Q: What does LAK on r2SCAN geometries give for an O atom (bonded to 2 In and 2 Zn; 3.20 Å from the defect) at interstitial H (charge -1; as H on metal; nearest metals Zn at 1.6 Å, Zn at 1.9 Å, Zn at 2.6 Å, Zn at 2.8 Å and Zn at 2.9 Å) in amorphous indium gallium zinc oxide with an atomic ratio of In:Ga:Zn = 1:1:4 (remark: such values missed their lab check; a learned potential made the glass; usually not the lowest form at this charge; includes a lasting rearrangement of the glass)?
A: The ¹⁷O NMR quadrupolar coupling parameter C_Q is 1.80 MHz.

Q: What does DFT (PBEsol) give for a cobalt atom occupying a ruthenium lattice site (Co_Ru) in Al3Ru2 (No. 139) (remark: not checked against measurements)?
A: The relative formation energy of Co (most stable site = 0) under extreme Ru-rich conditions, at which a native defect forms at no energy cost is 0.79 eV, the relative formation energy of Co (most stable site = 0) under extreme Al-rich conditions, at which a native defect forms at no energy cost is 0.00 eV and the E_f − E_f,min for Co sites at mid-range chemical potentials is 0.00 eV.

Q: What does PBE0-D3(BJ)//ωB97X-D3(BJ) give for the gas-phase ion-pair formation e⁻ + F2 → F⁺ + F⁻ + e⁻ (parent molecule: fluorine) (remark: not checked against measurements)?
A: The 0 K thermochemical limit for the reaction is 15.65 eV.

Q: What does r2SCAN on HSE06 geometries give for a chromium–carbon defect pair (Cr_i–C_Si) in c-Si (charge 0, spin 2, about Cs symmetry, nucleus: Si with 1 C at 1.94 Å, 3 Si at 2.33 to 2.48 Å and 1 Cr at 2.56 Å, 2.56 Å from the atom with the most spin, mean of 2 alike)?
A: The net spin within the atom's Voronoi cell is 0.042 electrons.

Q: What does DFT (PBEsol) give for polar orthorhombic (Pca21) HfO2 with Si on 6.25% of the cation sites (fully relaxed, single Hf30Si2O64 SQS) (remark: not checked against measurements)?
A: The direction-averaged optical permittivity is 5.04.

Task: estimate the r2SCAN+rVV10//rev-vdW-DF2 result for adsorbed Al(Me-amd)(CH3) on Al3Sc(111) with Al/Sc termination (Me-amd: N,N'-dimethylacetamidinate) (remark: the same calculation in rev-vdW-DF2 missed its lab check).
Answer: formation energy (reference phases: Al(s), CH4(g), NH3(g), H2(g)) 3.35 eV

Q: What does LAK on r2SCAN geometries give for a Zn atom (bonded to 4 O; 3.32 Å from the defect) at an O vacancy holding one H (charge -1; as H on metal; the missing O was bonded to 1 In and 3 Zn; nearest metals Zn at 1.6 Å, Zn at 1.8 Å, In at 2.0 Å, Zn at 2.2 Å and Zn at 3.1 Å) in amorphous indium gallium zinc oxide with an atomic ratio of In:Ga:Zn = 5:1:6 (remark: such values missed their lab check; a learned potential made the glass; it may ionize in a larger cell; metals trap two of the electrons, and in HSE06 such forms are almost never as stable as charge +1)?
A: The ⁶⁷Zn NMR quadrupolar coupling parameter C_Q is 25.6 MHz.

Q: What does ωB97M-V//ωB97X-D3(BJ) give for gaseous Ru(OAc)3 (name: tris(acetato)ruthenium) (remark: not checked against measurements; far from the other functionals)?
A: The VIE is 8.57 eV.

Task: estimate the r2SCAN on r2SCAN+rVV10 geometries result for one Ar atom in amorphous Al2O3 (at one cell's lowest site, centred 2.31 Å from the nearest atom of the undisturbed glass, closest contact Ar to O 2.54 Å) (remark: not checked against measurements; a learned potential made the glass).
Answer: binding energy of the dissolved species in the host (free gas as zero, negative if bound) 1.41 eV

Task: estimate the hybrid DFT (HSE06) result for B on Hf's site in monoclinic HfO2 (P21/c) (charge +1, spin 1, about C1 symmetry, nucleus: Hf with 7 O at 2.02 to 2.34 Å, 4.03 Å from the atom with the most spin) (remark: a lower, rearranged state exists).
Answer: net spin within the atom's Voronoi cell -0.015 electrons, integrated s spin density inside the atomic PAW sphere -0.001 electrons and d-projected spin magnetization within the atom's PAW sphere -0.014 electrons

Task: estimate the LC-ωPBE-D3(BJ)/SMD//B3LYP-D4 result for the oxidation of the Ge–Si bond in the SiGe cluster model Ge(OH)2F-SiH3 by HO2⁻ in water (3 additional explicit water molecules, 1 M etchant, stepwise oxidation) (remark: this method missed its lab check).
Answer: Gibbs energy of the fourth transition state relative to the separated reactants (Si-O forms and 2 H transfers, 25 °C) 6.8 kJ/mol, Gibbs energy of the fourth intermediate relative to the separated reactants (with the bond broken and nothing in its place, 25 °C) -21.7 kJ/mol, Gibbs energy of the fifth transition state relative to the separated reactants (Si-O breaks and H transfer, 25 °C) -21.2 kJ/mol, Gibbs energy of the fifth intermediate relative to the separated reactants (with the bond broken and nothing in its place, 25 °C) -66.4 kJ/mol, Gibbs energy of the sixth transition state relative to the separated reactants (Ge-O forms, O-O breaks and H transfer, 25 °C) 31.7 kJ/mol and ΔG(separated reactants → product complex) at 25 °C -481.9 kJ/mol

Task: estimate the B3LYP-D4/C-PCM result for the second transition state in the aqueous cleavage of the Sn-O bond of Sn(OH)3-OSn(OH)3 (a cluster model of SnO2) by F⁻ (6 further explicit waters, etchant at 1 mol/L, a path on which the metal first binds the new group; at this point: H transfer).
Answer: Sn–O_LG distance (LG: leaving group) 2.300 angstrom and imag. freq. (abs. value) 679 cm-1